Computed values

Formula & Space group & Case & Theory & Remark & Result \\
\hline
rutile TiO$_{2}$ codoped with 1 Al_Ti and 1 F_O per 8 f.u. & - & lowest arrangement found, (001) film at +2% biaxial strain, space group Cm, the ideal rutile cell's axes a ≤ b, single domain at 0 K and fixed strain & PBEsol & the same calculation in r2SCAN+rVV10 missed its lab check; the cell is polar, so this may be a frozen ferroelectric's response; r2SCAN+rVV10 missed a lab check of how strain shifts anatase's soft mode; undoped rutile TiO2 comes out much too soft & out-of-plane ΔP at 1 MV/cm (softer polarity) 16.92 μC/cm2; electrostatic energy density stored at 1 MV/cm in the dielectrically softer direction along the film normal 7.14 J/cm³ \\
α-quartz silicon dioxide & - & point defect $\mathrm{Ag_{Si}}$, charge 0, spin 1/2, about C2 symmetry, nucleus: Si with 4 O at 1.60 to 1.62 Å, 3.6 Å from the atom with the most spin, mean of 2 alike & r2SCAN on HSE06 geometries & HSE06, which gave the structure, may spread the hole too far & local spin population from Voronoi analysis 0.002 electrons \\
scandium trialuminide & Pm$\bar{3}$m & Sc vacancy at the antiphase boundary on (111), with a shift of 1/2[1-10] & PBEsol on rescaled r2SCAN geometries (VASP) & not checked against measurements & ΔE$_{seg}$ (site adjacent to the fault plane, nearest position, negative = segregation favored) 0.028 eV \\
carbon-doped GaAs (F-43m) with a dopant concentration of 8.1×10²⁰ atoms/cm³ (3.7% of the gallium replaced) & - & periodic array of neutral dopants, at the undoped r2SCAN lattice, no spin-orbit coupling & TASK on r2SCAN geometries & not checked against measurements; the conduction band edge is ill-defined & E(lowest split CBM level, doped) − E$_{CBM}$(undoped) -1.365 eV; spectral weight of the lowest sublevel of the split CBM 20 %; doping-induced shift of the second-lowest level of the split conduction band edge 0.151 eV; Bloch spectral weight of the next-to-lowest level of the split CB edge 74 % \\
a-In-Zn-O (cation ratio In:Zn = 2:1) & - & O atom (bonded to 2 In and 2 Zn; to 2 In and 1 Zn without the defect; 3.91 Å from the defect) at interstitial H (charge +1; as a hydroxyl; nearest metals Zn at 2.4 Å, In at 2.7 Å, In at 2.7 Å, Zn at 2.8 Å and In at 2.9 Å) & LAK on r2SCAN geometries & such values missed their lab check; a learned potential made the glass; includes a lasting rearrangement of the glass; the sign means little, as η is near 1 & ¹⁷O quadrupolar coupling constant C_Q 1.50 MHz \\
gaseous SnF4(AsH3)⁻ & - & doublet, in loosely held pieces, anion of: (arsine)tetrafluorotin & ωB97X-D3(BJ) & - & net Hirshfeld charge on the Sn atom 0.49 e; minimum Hirshfeld charge on a single F atom -0.38 e; most positive Hirshfeld charge on a single F atom -0.35 e; spin population (Hirshfeld) of the tin atom 0.60; least positive Hirshfeld spin population of any fluorine atom 0.05; highest F Hirshfeld spin population 0.15 \\
4H-SiC & P63mc & F on C's site next to interstitial N, 4H polytype, charge +1, spin 1/2, on the hexagonal site of C, about Cs symmetry, nucleus: N with 3 Si at 1.78 to 1.86 Å and 1 F at 1.96 Å, part of the defect and with the most spin & r2SCAN on HSE06 geometries & a lower, rearranged state exists; in a test radical the isotropic part was over 25% off the all-electron value & a$_{iso}$(¹⁴N) 55.3 MHz; dipolar hyperfine coupling T of ¹⁴N (A∥ = A$_{iso}$ + 2T) 36.7 MHz \\
wurtzite AlN with Ca on 16.7% of the cation sites and Zr on 16.7% of the cation sites & - & (0001) film at -1% biaxial strain, one quasi-random Al32Ca8Zr8N48 cell, single domain & PBEsol & the same calculation in r2SCAN+rVV10 missed its lab check & piezoelectric modulus d$_{33}$,f of a laterally clamped film along the surface normal 7.67 pm/V \\
2L MoS$_{2}$ (3R, AbA/BcB) & - & at +4% biaxial strain, sites lettered from the bottom, anions in capitals & HSE06 on r2SCAN+rVV10 geometries & not checked against measurements & calculated bandgap energy 0.8 eV \\
polar orthorhombic (Pca21) HfO$_{2}$ with Co on 6.25% of the cation sites and compensating vacancies on 3.12% of the O sites & - & stress-free, one quasi-random Hf30Co2O62 cell, uniform polarization reversal through the tetragonal structure & PBEsol & not checked against measurements & activation barrier for ferroelectric switching 52.0 meV per formula unit; energy of the switched state referenced to the as-built state, dopants staying on the same sites 17.5 meV per formula unit; c-axis spontaneous polarization, half the polarization change on switching 46.5 μC/cm2 \\
Si(111) saturated with one H on every outermost Si atom & - & reaction Si-H* + Hf(NEtMe)4 → Si-Hf(NEtMe)3* + HNEtMe (ligand exchange on a hydrogen-ended surface), 1.15 nm² cell & HSE06-D3(BJ)//r2SCAN+rVV10 & not checked against measurements; crowded by its periodic images & ΔE‡ (from the adsorbed state) 0.62 eV; relative energy of the transition state (zero = separated reactants) -0.30 eV; energy barrier of the reverse surface reaction, from adsorbed products 0.32 eV \\
clean RuAl(110) slab & - & C atom (bonded to O and Co, and to 2 Ru and Al of the surface; one of 2 alike) of intact adsorbed Co(CO)3(NO), coverage 1.00 per nm² & r2SCAN ΔSCF on r2SCAN+rVV10 geometries & not checked against measurements; at best metastable, as a reacted form is lower & C 1s core-electron binding energy shift (ΔCEBE) from the C with bonded neighbours O and Co in Co(CO)$_{3}$(NO) vapour, once the pre-adsorption work function is added to the surface value -3.81 eV; initial-state part of the C 1s shift (relative to C bonded to O and Co in gaseous Co(CO)3(NO), after adding the adsorbate-free surface's work function) -0.28 eV; final-state (screening) part of the C 1s shift (relative to C bonded to O and Co in gaseous Co(CO)3(NO), after adding the adsorbate-free surface's work function) -3.53 eV \\
Ir_Pd in a-Pd$_{78}$Cu$_{6}$Si$_{16}$ & - & mean over sites & PBEsol on r2SCAN geometries & not checked against measurements; a learned potential made the glass & substitutional energy with respect to bulk iridium and bulk palladium 0.86 eV \\
gaseous SeO2(OH) & - & name: hydroxodioxoselenium & ωB97M-V without VV10//ωB97X-D3(BJ) & not checked against measurements & electronic contribution to the mean static polarizability 6.35 Å³ \\
bare TiN(100) & - & reaction Ru(tmm)(CO)3 → Ru(tmm)(CO)2* + CO* (Ru(tmm)(CO)3 = tricarbonyl(trimethylenemethane)ruthenium) at a full inhibitor layer of 1-hexyne (bound by BuCCH → C6H9* + ½ H2; 5.6 per nm²), 1.78 nm² cell, gas at 10 Pa & transition-state theory on optB88-vdW//r2SCAN+rVV10 & not checked against measurements; a higher saddle may lie on the way; a spectator ligand has slipped on or left its metal; an unconfirmed saddle; its electronic state is in doubt; the inhibitors move aside, over an unknown barrier; the product can fall back, so it assumes a further step that takes 1 s; with estimated vibrations & lg(r$_{net}$ / s⁻¹) per site, competing pathways excluded, T = 150 °C -29.7; lg(r$_{net}$ / s⁻¹) per site, competing pathways excluded, T = 250 °C -26.6; lg(r$_{net}$ / s⁻¹) per site, competing pathways excluded, T = 350 °C -24.5 \\
a-In-Ga-O (cation ratio In:Ga = 1:1) & - & O atom (bonded to 3 In at 2.03 to 2.11 Å), defect-free, quenched sample 4 & r2SCAN with semicore states & such values missed their lab check; a learned potential made the glass & ¹⁷O quadrupolar coupling constant C_Q 5.52 MHz \\
amorphous multicomponent oxide with In, Ga and Zn cations in a mole ratio of 1:2:1 & - & Ga atom (with a share of the trapped electrons; neighbours O at 1.90, 1.96 and 2.08 Å; nearest metal Zn at 2.38 Å; 4.02 Å from the defect) at an O vacancy holding one H (charge -1; as H on metal; the missing O was bonded to 1 In, 2 Ga and 1 Zn; nearest metals Zn at 1.8 Å, In at 2.2 Å, Ga at 2.4 Å, Ga at 3.1 Å and Zn at 3.4 Å) & HSE06 on r2SCAN geometries & such values missed their lab check; a learned potential made the glass; it may ionize in a larger cell; metals trap two of the electrons, and in HSE06 such forms are almost never as stable as charge +1 & ⁷¹Ga C_Q -33.5 MHz; quadrupolar asymmetry 0.43 \\
the gas-phase reaction IrCp(CO)2 → IrCp(CO) + CO & - & - & optB88-vdW//PBE0-D3(BJ) & not checked against measurements; a ground state's spin is unsure & enthalpy change for the reaction at 298 K 293.5 kJ/mol \\
the gas-phase ligand exchange ScBr3 + Si2H6 → ScHBr2 + SiH3SiH2Br & - & - & CCSD(T)//ωB97X-D3(BJ) & not checked against measurements & molar reaction enthalpy Δ$_{r}$H at T = 298 K 143.9 kJ/mol \\
amorphous indium gallium oxide (In:Ga = 2:1 in atomic ratio) with interstitial oxygen & - & at a site where it rests at charge 0 as a peroxide ion, with O bonded to Ga at 1.86 Å, In at 2.17 Å, and O bonded to In at 2.22 Å, In at 2.52 Å & HSE06 & a learned potential made the glass; not checked against measurements, and a related check on crystals missed; the RPA puts such levels lower in energy; one site in one model; includes a lasting rearrangement of the glass & transition level (0/−2) below E$_{c}$ 0.98 eV \\
a free-standing (100) film of 6 cation layers cut from antipolar orthorhombic (Pbca) HfO2 & - & indexed on a 10.0 × 5.2 × 5.0 Å cell, with 1 × (3 O replaced by 2 N) on each face per 26 Å² cell & r2SCAN+rVV10 & not checked against measurements; the k-mesh can miss a band edge & ionisation potential averaged over the two faces 6.60 eV; electron affinity referenced to the mean vacuum level of the two surfaces 3.27 eV; calculated bandgap energy (counting any surface states) 3.3 eV \\
Ru(0001) (clean surface) & - & reaction HfCp(NMe2)3 → C11H22HfN3* + H* (by C-H scission; HfCp(NMe2)3 = (cyclopentadienyl)tris(dimethylamido)hafnium) at a full inhibitor layer of benzenethiol (bound by PhSH → C6H5* + S* + ½ H2; 1.9 per nm²), 1.57 nm² cell & r2SCAN+rVV10 & not checked against measurements; a product has no bond to the surface, and might desorb; the inhibitors move aside, over an unknown barrier & reaction energy to the adsorbed products, relative to the separated reactants 0.37 eV \\
adsorbed CH$_{3}$CH$_{2}$CH$_{2}$CH on the Si termination of C49-TiSi$_{2}$(021) (indexed with a < c < b) & - & - & optB88-vdW//rev-vdW-DF2 & the same calculation in rev-vdW-DF2 missed its lab check & formation energy relative to CH$_{4}$(g) and H$_{2}$(g) 2.33 eV \\
the reaction HCOOH* → HCOO* + H* on Mo(110) precovered with 6.2 O per nm² & - & 1.12 nm² cell & optB88-vdW//rev-vdW-DF2 & not checked against measurements; the layer rearranges into a higher form than its reference, and a lower one may exist & reaction energy with each species adsorbed separately -1.15 eV \\